First-principles data

crystal & space group & case & method & remark & result \\
\hline
elpasolite Cs$_{2}$KGaF$_{6}$ & - & - & PBEsol & - & average electron effective mass 0.48 m_e \\
K2ZrF6 & P-62m & - & r2SCAN & - & isotropic shear modulus μ (Hill approximation) 28.17 GPa; Hill Young's modulus E$_{H}$ 72.90 GPa; c$_{11}$ 98.26 GPa; c$_{12}$ 45.92 GPa; c$_{13}$ 25.96 GPa \\
CoPd$_{2}$Ni$_{2}$ & No. 107 & - & LDA & - & average DOS within approximately ±0.2 eV of the Fermi level 1.382 states/eV per atom; spin polarisation of the electronic states near the Fermi level -71.69 %; maximum local spin moment 1.767 μB \\
HfZrMoSe$_{6}$ & No. 146 & - & r2SCAN+D3(BJ) & - & R(589 nm) 41.40 %; n(193 nm) 1.766; extinction coefficient at 193 nm 1.948 \\
RbScTe$_{2}$ & No. 166 & - & MS1 & - & reciprocal of the direction-averaged inverse hole effective mass 0.342 m_e \\
C$_{6}$H$_{8}$Cl$_{2}$N$_{2}$Ni & No. 13 & - & rVV10 & - & formation enthalpy -0.29 eV per atom \\
cobalt titanate (CoTiO$_{3}$) & No. 148 & - & r2SCAN & not the ground state & total magnetic moment per atom 0.00 μ_B/atom \\
Cd$_{2}$PbSiP$_{4}$ & No. 121 & lattice parameters set to Cd$_{2}$PbSiAs$_{4}$ values & PBEsol & - & average DOS within approximately ±0.2 eV of the Fermi level 0.238 states/eV per atom \\